First-principles data

Calculations on SnCl₂I₂ + HI → SnClI₃ + HCl (gas-phase protonolysis) with ωB97X-D3(BJ) yield a reacting Sn-Cl bond length in reactant 1 of 2.29 Å, a Mayer bond order of the reacting Sn-Cl bond in the first reactant of 1.02, a Hirshfeld charge q_Sn in reactant 1 of 0.42 e, a d(H–I) of the reacting bond in the second reactant of 1.61 Å and a Mayer bond index for the H-I bond that reacts in the second reactant of 0.99.
Calculations on the pre-reaction complex of the gas-phase ligand exchange Sn(CH₃)₃Cl + Al(CH₃)₃ → Sn(CH₃)₄ + Al(CH₃)₂Cl (singlet) with ωB97X-D3(BJ) yield a scissile Sn–Cl bond distance of 2.40 Å, a Mayer bond index of the Sn-Cl bond that the reaction cleaves of 0.72, a scissile Al–C bond distance of 1.98 Å, a Mayer bond index of the Al-C bond that the reaction cleaves of 1.00, a Sn–C distance (bond formed in the reaction) of 3.78 Å and a tin-carbon bond order from Mayer analysis for the bond that the reaction forms of 0.00.
Calculations on an intermediate in the gas-phase ligand metathesis SnH₂Cl₂ + AlH₃ → SnH₃Cl + AlH₂Cl (singlet, with both the old and the new bonds) with ωB97X-D3(BJ) yield a scissile Sn–Cl bond distance of 2.43 Å, a Mayer bond index of the Sn-Cl bond that the reaction cleaves of 0.66, a scissile Al–H bond distance of 1.65 Å, a Mayer bond index of the Al-H bond that the reaction cleaves of 0.64, a Sn–H distance (bond formed in the reaction) of 2.18 Å and a tin-hydrogen bond order from Mayer analysis for the bond that the reaction forms of 0.28.
Calculations on the exchange reaction SnH₃Cl(g) + BH₃(g) → SnH₄(g) + BH₂Cl(g) with ωB97X-D3(BJ) yield a reacting Sn-Cl bond length in reactant 1 of 2.32 Å, a Mayer bond order of the reacting Sn-Cl bond in the first reactant of 0.94, a Hirshfeld charge q_Sn in reactant 1 of 0.45 e, a d(B–H) of the reacting bond in the second reactant of 1.20 Å, a Mayer bond index for the B-H bond that reacts in the second reactant of 0.98 and a Hirshfeld (stockholder) charge of boron in the second reactant of 0.18 e.
Calculations on the encounter complex in the gas-phase protolytic reaction of Sn(OH)₃Cl with H₂O yielding Sn(OH)₄ and HCl (singlet) with ωB97X-D3(BJ) yield a scissile Sn–Cl bond distance of 2.30 Å, a Mayer bond index of the Sn-Cl bond that the reaction cleaves of 0.98, a scissile H–O bond distance of 0.97 Å, a Mayer bond index of the H-O bond that the reaction cleaves of 0.95, a Sn–O distance (bond formed in the reaction) of 2.35 Å and a tin-oxygen bond order from Mayer analysis for the bond that the reaction forms of 0.40.